Q: What does PBEsol give for Heusler ZnCo2Ge?
A: The formation energy is -0.20 eV per atom.

Q: What does r2SCAN give for MoSeTe [Pmmn] (remark: doubtful: it includes the strain energy of another functional's geometry)?
A: The formation energy is -0.51 eV per atom.